Calculations on a doubly H-occupied O vacancy in amorphous indium gallium zinc oxide (In:Ga:Zn = 3:1:2) with r2SCAN (remark: a learned potential made the glass; not checked against measurements; in r2SCAN it would probably ionise first at some sites) yield a standard deviation over sites of the lowest single-hop migration barrier for H moving between metal atoms, charge state 0 of 0.35 eV.
With HSE06 on r2SCAN+rVV10 geometries, we obtain for an isolated slab with 6 metal-atom layers built from bulk P21/c HfO2 in the (001) orientation (with 1 × (O replaced by NH) on each face per 26 Å² cell) (remark: not checked against measurements; sensitive to the arrangement of H; the k-mesh can miss a band edge) a mean IE of the two faces of 6.14 eV, an average electron affinity (EA) of the top and bottom surfaces of 1.91 eV and a calculated band gap (counting any surface states) of 4.23 eV.
With HSE06-D3(BJ)//r2SCAN+rVV10 with a ωB97M-V cluster correction, we obtain for the reaction SnH4(g) + H* → SnH3* + H2(g) (exchange with a surface group; the two bonds swap partners) at a surface Si atom that is rebonded to a step on Si(001)-(2×1)-H surface with SB steps (rebonded) (4.73 nm² cell) (remark: not checked against measurements; a lower path may exist) an E_a from the adsorbed state of 2.55 eV, a TS energy vs. separated reactants of 2.20 eV, a reverse barrier height with respect to the products in their adsorbed state of 2.70 eV and a maximum uphill energy along the full pathway through desorption, from any state to any later one of 2.55 eV.
With r2SCAN, we obtain for an O atom (neighbours Zn at 2.00 Å (which has 4 O), Zn at 2.01 Å (5 O), Zn at 2.07 Å (4 O), In at 2.18 Å (5 O); 2.35 Å from the defect) at interstitial H (charge 0; as H on metal; nearest metals Zn at 1.7 Å, Zn at 1.7 Å, Ga at 2.8 Å, In at 3.1 Å and In at 3.2 Å) in a-InGaZnO4 cooled at a rate of 3 × 10¹² K/s (remark: a learned potential made the glass; the structure isn't a minimum in HSE06; this form is never the stable one in HSE06) a N_s↑ − N_s↓ in the atom's PAW sphere of 0.006 electrons and a p component of the local spin magnetization in the PAW sphere of 0.154 electrons.
Calculations on MoO(CH2CHCH2)(ads) → MoO(ads) + CH2CHCH2(ads) on Mo(321) with RPBE//rev-vdW-DF2 yield a reaction barrier measured from the adsorbed reactant of 0.56 eV.
With r2SCAN+rVV10 on rescaled rev-vdW-DF2 geometries, we obtain for Cu(110) with subsurface interstitial O (1.8 O atoms/nm², most stable site up to 2.15 Å deep) (remark: the same calculation in rev-vdW-DF2 missed its lab check on pure metals) an absorption energy E_abs (O from gaseous H2O minus H2, negative values exothermic) of 2.18 eV and an E − E(O on surface) of 1.60 eV.
Calculations on the gas-phase dissociative ionization e⁻ + ZrCpH3 → ZrH3⁺ + Cp + 2 e⁻ with PBE0-D3(BJ)//ωB97X-D3(BJ) (remark: not checked against measurements) yield a 0 K thermochemical threshold energy of 12.08 eV.
With r2SCAN+rVV10//rev-vdW-DF2, we obtain for SiCl4 adsorbed on the Si-terminated C54 TiSi2(111) surface (remark: the same calculation in rev-vdW-DF2 missed its lab check) an adsorption energy ΔE_ads (exothermic negative) of -0.39 eV and a formation energy referenced to gas-phase HCl, SiH4 and H2 of -3.71 eV.
With HSE06-D3(BJ)//r2SCAN+rVV10, we obtain for the reaction [C4H7O2]* + MoO2Cl2 → Cl* + [C4H7O2]MoO2Cl at a full inhibitor layer of butanoic acid (bound by nPrCOOH + NH2* → C4H7O2* + NH3; 4.3 per nm²) on a-Si3N4 slab terminated by NH2 (4.3 nm⁻²) and NH (4.3 nm⁻²) (1.16 nm² cell) (remark: not checked against measurements; its edge-sharing tetrahedra may be unusually reactive; one patch of a glass that a learned potential made; other bonds change too; the slab has a lower form) an energy of the separated products relative to the separated reactants of 0.66 eV.
With r2SCAN, we obtain for an O atom (bonded to 1 In and 2 Zn; 3.31 Å from the defect) at an O vacancy (charge +2; the missing O was bonded to 1 In and 3 Zn; nearest metals Zn at 2.0 Å, Zn at 2.2 Å, Zn at 2.5 Å, In at 2.6 Å and Zn at 3.4 Å) in amorphous In-Zn mixed oxide with a molar In-to-Zn ratio of 1:1 (remark: such values missed their lab check; a learned potential made the glass) a ¹⁷O quadrupolar coupling constant C_Q of 5.02 MHz and an asymmetry parameter of the nuclear quadrupole interaction of 0.61.
Calculations on the Xe–Ta pair (neutral atoms, isolated) (lowest electronic state found, head-on collision, by centre-of-mass energy) with scalar-relativistic LDA (remark: not checked against measurements) yield a classical turning point at 300 eV of 1.007 Å, a classical turning point at 1000 eV of 0.750 Å and a classical turning point at 3000 eV of 0.553 Å.
Calculations on the reaction [FeCl3(H2O)3] ⇌ [FeCl3(OH)]⁻ + 2 H2O + H⁺ in aqueous solution with ωB97M-V/C-PCM//B3LYP-D4 with no outer waters and a literature proton hydration energy (remark: the same calculation in ωB97M-V/SMD missed its lab check) yield an acidity constant pK_a at 25 °C of -2.7.
Calculations on an O atom (bonded to C and Si, and to Al of the surface) of intact adsorbed SiMe3(OEt) on amorphous Al2O3 surface at a coverage of 7.2 OH per nm² (coverage 0.90 per nm²) with HSE06 ΔSCF on r2SCAN+rVV10 geometries (remark: its lab check passed, but had no case like this; one small patch, and a learned potential made the glass; the surface is metastable, as it has a lower form) yield an O 1s binding energy (referenced to the vacuum level of the adsorbate-free surface, calibrated to one measured line) of 538.40 eV and an O 1s core-level shift with respect to the substrate line of 2.41 eV.
Calculations on a Ga vacancy near the interface of Al2O3 on GaN(0001) (4.2 Å into the GaN from interface 2, the N face, (000-1), of GaN against Al2O3, at a site bonded to 4 N) with HSE06 (remark: one site in one model; the defect moves or rebonds away from this site) yield a net magnetic moment (spin only) in charge state +3 of 0.00 μB and a shortest distance between N atoms on opposite sides of the vacancy, charge state +3 of 1.26 Å.
Calculations on the reaction Mg(C5H5)2(g) + H* → MgC5H5* + C5H6(g) (exchange with a surface group; the molecule's C atom bonds to the surface group's H atom, and the rest of the molecule stays on the surface) at a surface N adatom on In0.25Ga0.75N(0001)-(2×2):H with N adatoms (1.11 nm² cell) with rev-vdW-DF2//r2SCAN+rVV10 (remark: not checked against measurements; one random arrangement of the alloy) yield a precursor-state adsorption energy before reaction (negative = bound) of -1.34 eV, an overall reaction energy, from separated reactants to separated products of 0.59 eV, an energy of the adsorbed products relative to the separated reactants, before desorption of -0.02 eV and an energy cost of desorbing the gaseous product from the surface of 0.62 eV.
With r2SCAN, we obtain for layer-ordered wurtzite AlN with Sc on 25% of cation sites, filling one basal plane after the next adjacent one (stress-free, Al36Sc12N48 cell) a longitudinal sound velocity v_33^D of 9.98 km/s.